DFT results

Boltzmann equation in r²SCAN+U, with Bi's mass set to 58.7 run on Bi2NiO6 (space group P42/mnm), temperature: 300, mass of: Bi, mass: 58.7 finished: r2SCAN+U BTE mode-averaged phonon linewidth normalized by frequency at room temperature with mass substitution on one element = 1.23 %, 4ph share of the total scattering rate of heat-carrying phonons at room temperature (r2SCAN+U phonon BTE, mass substitution on one element) = 14.6 %, κ-weighted median phonon MFP at room temperature with mass substitution on one element (Boltzmann transport, r2SCAN with Hubbard U) = 32.9 nm
Boltzmann equation in r²SCAN+U, with Mn's mass set to 24.3 run on Mg2MnF6 (space group P42/mnm), temperature: 300, mass of: Mn, mass: 24.3 finished: r2SCAN+U BTE mode-averaged phonon linewidth normalized by frequency at room temperature with mass substitution on one element = 1.76 %, fraction of κL due to wave-like tunneling at room temperature from the r2SCAN+U Boltzmann transport equation with one element's atomic mass altered = 8.58 %, 4ph share of the total scattering rate of heat-carrying phonons at room temperature (r2SCAN+U phonon BTE, mass substitution on one element) = 10.0 %, κ-weighted median phonon MFP at room temperature with mass substitution on one element (Boltzmann transport, r2SCAN with Hubbard U) = 14.1 nm
Boltzmann equation in r²SCAN+U, with Li's mass set to 2 run on Li4CrSbO6 (space group C2, monoclinic), temperature: 300, mass of: Li, mass: 2.0 finished: r2SCAN+U BTE mode-averaged phonon linewidth normalized by frequency at room temperature with mass substitution on one element = 4.81 %, fraction of κL due to wave-like tunneling at room temperature from the r2SCAN+U Boltzmann transport equation with one element's atomic mass altered = 7.82 %, 4ph share of the total scattering rate of heat-carrying phonons at room temperature (r2SCAN+U phonon BTE, mass substitution on one element) = 16.7 %, κ-weighted median phonon MFP at room temperature with mass substitution on one element (Boltzmann transport, r2SCAN with Hubbard U) = 39.5 nm
Boltzmann equation in r²SCAN+U, with Fe's mass set to 300 run on MgFeCrO4 (magnesium iron chromium oxide) (space group Imma, orthorhombic), temperature: 300, mass of: Fe, mass: 300.0 finished: r2SCAN+U BTE mode-averaged phonon linewidth normalized by frequency at room temperature with mass substitution on one element = 1.07 %, fraction of κL due to wave-like tunneling at room temperature from the r2SCAN+U Boltzmann transport equation with one element's atomic mass altered = 1.42 %, 4ph share of the total scattering rate of heat-carrying phonons at room temperature (r2SCAN+U phonon BTE, mass substitution on one element) = 4.1 %, κ-weighted median phonon MFP at room temperature with mass substitution on one element (Boltzmann transport, r2SCAN with Hubbard U) = 252.9 nm
Boltzmann equation in r²SCAN+U, with Ni's mass set to 300 run on Ni2Mn3O8 (space group C2/m), temperature: 300, mass of: Ni, mass: 300.0 finished: r2SCAN+U BTE mode-averaged phonon linewidth normalized by frequency at room temperature with mass substitution on one element = 0.84 %, fraction of κL due to wave-like tunneling at room temperature from the r2SCAN+U Boltzmann transport equation with one element's atomic mass altered = 1.35 %, 4ph share of the total scattering rate of heat-carrying phonons at room temperature (r2SCAN+U phonon BTE, mass substitution on one element) = 3.6 %, κ-weighted median phonon MFP at room temperature with mass substitution on one element (Boltzmann transport, r2SCAN with Hubbard U) = 175.3 nm
Boltzmann equation in r²SCAN+U, with Bi's mass set to 59 run on BiNi2BP2O10 (space group P2_1/m, monoclinic), temperature: 300, grain: 20, mass of: Bi, mass: 59.0 finished: r2SCAN+U BTE mode-averaged phonon linewidth normalized by frequency at room temperature with mass substitution on one element = 2.30 %, fraction of κL due to wave-like tunneling at room temperature from the r2SCAN+U Boltzmann transport equation with one element's atomic mass altered = 12.88 %, 4ph share of the total scattering rate of heat-carrying phonons at room temperature (r2SCAN+U phonon BTE, mass substitution on one element) = 8.5 %, κ-weighted median phonon MFP at room temperature with mass substitution on one element (Boltzmann transport, r2SCAN with Hubbard U) = 30.1 nm
Boltzmann equation in r²SCAN+U, with Ba's mass set to 40 run on double perovskite barium nickel tungstate, temperature: 300, grain: 20, mass of: Ba, mass: 40.0 finished: r2SCAN+U BTE mode-averaged phonon linewidth normalized by frequency at room temperature with mass substitution on one element = 1.20 %, fraction of κL due to wave-like tunneling at room temperature from the r2SCAN+U Boltzmann transport equation with one element's atomic mass altered = 5.01 %, 4ph share of the total scattering rate of heat-carrying phonons at room temperature (r2SCAN+U phonon BTE, mass substitution on one element) = 8.0 %, κ-weighted median phonon MFP at room temperature with mass substitution on one element (Boltzmann transport, r2SCAN with Hubbard U) = 23.0 nm
Boltzmann equation in r²SCAN+U, with Sb's mass set to 209 run on NiMnSb2O6 (space group C2/c), temperature: 300, mass of: Sb, mass: 209.0 finished: r2SCAN+U BTE mode-averaged phonon linewidth normalized by frequency at room temperature with mass substitution on one element = 2.00 %, fraction of κL due to wave-like tunneling at room temperature from the r2SCAN+U Boltzmann transport equation with one element's atomic mass altered = 7.68 %, 4ph share of the total scattering rate of heat-carrying phonons at room temperature (r2SCAN+U phonon BTE, mass substitution on one element) = 3.9 %, κ-weighted median phonon MFP at room temperature with mass substitution on one element (Boltzmann transport, r2SCAN with Hubbard U) = 37.3 nm
Boltzmann equation in r²SCAN+U, with Ba's mass set to 55.9 run on barium monoferrite (space group Cmc2_1, orthorhombic), temperature: 300, grain: 50, mass of: Ba, mass: 55.9 finished: r2SCAN+U BTE mode-averaged phonon linewidth normalized by frequency at room temperature with mass substitution on one element = 2.34 %, fraction of κL due to wave-like tunneling at room temperature from the r2SCAN+U Boltzmann transport equation with one element's atomic mass altered = 17.28 %, 4ph share of the total scattering rate of heat-carrying phonons at room temperature (r2SCAN+U phonon BTE, mass substitution on one element) = 9.8 %, κ-weighted median phonon MFP at room temperature with mass substitution on one element (Boltzmann transport, r2SCAN with Hubbard U) = 28.9 nm
Boltzmann equation in r²SCAN+U, with Pb's mass set to 51 run on PbVO3 (lead vanadium oxide) (space group P4mm, tetragonal), temperature: 300, mass of: Pb, mass: 51.0 finished: r2SCAN+U BTE mode-averaged phonon linewidth normalized by frequency at room temperature with mass substitution on one element = 1.60 %, fraction of κL due to wave-like tunneling at room temperature from the r2SCAN+U Boltzmann transport equation with one element's atomic mass altered = 2.00 %, 4ph share of the total scattering rate of heat-carrying phonons at room temperature (r2SCAN+U phonon BTE, mass substitution on one element) = 6.0 %, κ-weighted median phonon MFP at room temperature with mass substitution on one element (Boltzmann transport, r2SCAN with Hubbard U) = 34.1 nm
Boltzmann equation in r²SCAN+U, with Mg's mass set to 50.9 run on MgVO3 (magnesium vanadium oxide) (space group Cmcm, orthorhombic), temperature: 300, mass of: Mg, mass: 50.9 finished: r2SCAN+U BTE mode-averaged phonon linewidth normalized by frequency at room temperature with mass substitution on one element = 2.08 %, fraction of κL due to wave-like tunneling at room temperature from the r2SCAN+U Boltzmann transport equation with one element's atomic mass altered = 2.78 %, 4ph share of the total scattering rate of heat-carrying phonons at room temperature (r2SCAN+U phonon BTE, mass substitution on one element) = 18.7 %, κ-weighted median phonon MFP at room temperature with mass substitution on one element (Boltzmann transport, r2SCAN with Hubbard U) = 68.0 nm